Simulation summary

Q: What does r²SCAN give for a neutral Ru vacancy defect (VRu) in C14 Ru₂Sc (Ru-rich environment, lattice site 6h, frac. coords 0.83 0.66 0.25)?
A: The formation energy before relaxation is 1.91 eV and the variation of the total magnetic moment is 0.0 μ_B.